TaWS2Te2 (Cm) (+1% uniaxial strain along [010]) was studied in rev-vdW-DF2, where its DOS near EF (about ±0.2 eV) equals 0.688 states/eV per atom, its strain energy equals 0.941 meV per atom and its uniaxial stress (+ tensile, − compressive) equals 1.480 GPa.
SrZnSeTe (R3m) was studied in PET-OMat-S (machine-learned potential), where its average volume per atom equals 28.1 Å³ per atom.
Within HSEsol, Li7SbO6 (R3) is found to have a computed bandgap of 5.17 eV.
ordered Rb0.5K0.5Au (Fm-3m) (at 3 GPa) was studied in DFT-PBEsol, where its min. optical phonon freq. at Γ (imag. as negative) equals 43.94 1/cm.
ZrTi3Si8 (Amm2) was studied in DFT (r2SCAN), where its largest Si–ligand distance in the first coordination shell equals 3.163 angstrom.
ordered NiGe0.5Si0.5 (Pmn2_1) (+2% uniaxial strain along [100], other dimensions held) was studied in DFT-PBE, where its DOS near EF (about ±0.2 eV) equals 0.285 states/eV per atom, its strain energy equals 3.258 meV per atom and its uniaxial stress (+ tensile, − compressive) equals 3.943 GPa.
Sr2TiSnO6 (P4/mmm) was studied in DFT-PBE, where its computed bandgap equals 1.82 eV.
LaCuNCl (R3m) (at 3 GPa) was studied in DFT-PBE, where its a equals 3.940 angstrom, its cell parameter along the c axis equals 20.00 angstrom, its crystal density equals 4.667 g/cm^3, its average nearest-neighbor distance ⟨dNN⟩ equals 2.032 angstrom, its shortest La–neighbor distance in the first coordination shell equals 2.369 angstrom and its largest La–ligand distance in the first coordination shell equals 2.369 angstrom.
Within DFT-PBEsol, Cd4SeTe3 (Cm) (Cm order with 46% unlike pairs) is found to have a total energy with respect to the Cm configuration with 42% unlike-atom pairs of -2.284 meV per atom.
Within r2SCAN+D3(BJ), In5As4Sb (I-4m2) (+1.5% shear strain between [100] and [001]) (remark: doubtful: the gap is so narrow that the bands may be crossed or inverted) is found to have a computed lowest direct band-gap energy E_dir of 0.036 eV.
Cr3TaCN3 (P3m1) was studied in DFT (LDA), where its DOS near EF (about ±0.2 eV) equals 0.417 states/eV per atom.
When Ta2O5 (β) is measured, the formation enthalpy is -489 kcal/mol, or -3.029 eV/atom (powder, 298.15 K, combustion bomb calorimetry). Within DFT-PBEsol, tantalum(V) oxide (Ta2O5) (Pmmn) (remark: doubtful: it includes the strain energy of another functional's geometry) is found to have a formation energy from the elements of -2.90 eV per atom.